Simulation summary

SiO2 over Si3N4, Si atom (bonded to 3 O at 1.63 to 1.65 Å and 1 N at 1.71 Å; 0.0 Å from the defect's centre; 1.0 Å into the amorphous Si3N4 from the interface) at a regular Si atom (as a self-trapping site) (charge -2; 1.0 Å into the amorphous Si3N4 from the interface) in a stack; HSE06 (remark: one small model of the interface; a lower structure may be missing); intrinsic-atomic-orbital (IAO) charge of Si (ground state): 1.70 e